A free-standing 1.13 nm thick (112) film of niobium arsenide (NbAs) (space group I4_1md) (10 atomic layers thick, inequivalent surfaces, Nb-terminated top covered by an ordered nitrogen overlayer at 3.2 atoms nm⁻²) was studied in r2SCAN meta-GGA (remark: magnetic here, unlike the bulk, perhaps spuriously), where its relaxed interlayer spacing (layers 1 and 2 from the top) equals 0.354 Å, its relaxed interlayer spacing (layers 2 and 3 from the top) equals 1.942 Å and its relaxed interlayer spacing (layers 3 and 4 from the top) equals 0.386 Å.

A free-standing 1.3 nm thick (0001) film of tantalum nitride (TaN) (space group P-6m2) (9 atomic layers thick, Ta-terminated top and bottom, top side covered with 6.7 ordered N adatoms per nm²) was studied in r2SCAN meta-GGA, where its relaxed interlayer spacing (layers 1 and 2 from the top) equals 1.526 Å, its relaxed interlayer spacing (layers 2 and 3 from the top) equals 1.408 Å and its relaxed interlayer spacing (layers 3 and 4 from the top) equals 1.452 Å.

A free-standing 0.64 nm thick (110) film of intermetallic AuAl2 (space group Fm-3m) (3-atomic-layer-thick film) was studied in r2SCAN meta-GGA, where its relaxed interlayer spacing (layers 1 and 2 from the top) equals 2.110 Å and its relaxed interlayer spacing (layers 2 and 3 from the top) equals 2.110 Å.

A free-standing 0.83 nm thick (110) film of osmium silicide (OsSi) (space group Pm-3m) (4-atomic-layer-thick film) was studied in r2SCAN meta-GGA, where its relaxed interlayer spacing (layers 1 and 2 from the top) equals 2.061 Å, its relaxed interlayer spacing (layers 2 and 3 from the top) equals 2.061 Å and its relaxed interlayer spacing (layers 3 and 4 from the top) equals 2.061 Å.

A free-standing 1.17 nm thick (001) film of tantalum arsenide (TaAs) (space group I4_1md) (8 atomic layers thick, inequivalent surfaces, Ta-terminated top covered by an ordered hydrogen overlayer at 8.4 atoms nm⁻²) was studied in r2SCAN meta-GGA, where its relaxed interlayer spacing (layers 1 and 2 from the top) equals 0.916 Å, its relaxed interlayer spacing (layers 2 and 3 from the top) equals 1.953 Å and its relaxed interlayer spacing (layers 3 and 4 from the top) equals 0.992 Å.

A free-standing 0.69 nm thick (010) film of palladium silicide (PdSi) (space group Pnma) (4-atomic-layer-thick film) was studied in r2SCAN meta-GGA, where its relaxed interlayer spacing (layers 1 and 2 from the top) equals 1.546 Å, its relaxed interlayer spacing (layers 2 and 3 from the top) equals 1.733 Å and its relaxed interlayer spacing (layers 3 and 4 from the top) equals 1.546 Å.

A free-standing 1.45 nm thick (010) film of platinum silicide (PtSi) (space group Pnma) (8-atomic-layer-thick film) was studied in r2SCAN meta-GGA, where its relaxed interlayer spacing (layers 1 and 2 from the top) equals 1.684 Å, its relaxed interlayer spacing (layers 2 and 3 from the top) equals 1.815 Å and its relaxed interlayer spacing (layers 3 and 4 from the top) equals 1.800 Å.

A free-standing 3.01 nm thick (11-20) film of Os (space group P6_3/mmc) (22-atomic-layer-thick film) was studied in r2SCAN meta-GGA (remark: magnetic here, unlike the bulk, perhaps spuriously), where its relaxed interlayer spacing (layers 1 and 2 from the top) equals 1.244 Å, its relaxed interlayer spacing (layers 2 and 3 from the top) equals 1.377 Å and its relaxed interlayer spacing (layers 3 and 4 from the top) equals 1.375 Å.